DFT results

[r2SCAN+rVV10] (0001) surface of β-Si3N4 with NH2 and NH coverages of 6.0 and 6.0 nm⁻², Cl atom (no bond to the surface; accepting 5 H bonds from N) of reacted HCl (split into Cl (with no bond to the surface) and H (on N)), surface coverage 0.67 nm⁻² (remark: other products may be lower): shortest hydrogen-bond length from H to its acceptor (accepted from N) = 1.93 Å, height above the adsorbate-free surface's top heavy atom = 1.2 Å
[HSE06] 3C-SiC (F-43m), Sr at the C position (Sr_C), defect charge of +4 (remark: from a small supercell, whose images affect the defect strongly): distance from Sr to Si (the 4 nearest Si) = 2.67 Å